First-principles data

According to revPBE, TaNbCN (P3m1, trigonal) (-2.4% (10-10) biaxial strain) has an electronic density of states near the Fermi level (within about 0.2 eV) of 0.625 states/eV per atom, an average Fermi velocity of 3.878 10⁵ m/s, a strain-induced change in total energy of 9.980 meV/atom and a ⟨σ∥⟩ (tension positive) of -4.361 GPa.